hydroxylated monoclinic HfO2 (-111) facet with 2.3 terminal OH and 2.3 μ-OH groups per nm², surface Hf atom (bonded to 6 O and H, and to C of the adsorbate; 1.6 Å below the adsorbate-free surface's top heavy atom) beside intact adsorbed HfCp2Me2, surface concentration Γ = 0.76 nm⁻²
functional: PBEsol ΔSCF on r²SCAN+rVV10 geometries
remark: its lab check passed, but had no case like this; its calibration, in a metal, may not carry over; less sure for a transition metal in a compound
core-level Hf 4f7/2 binding energy (from the vacuum level of the adsorbate-free surface, calibrated to one measured line): 21.11 eV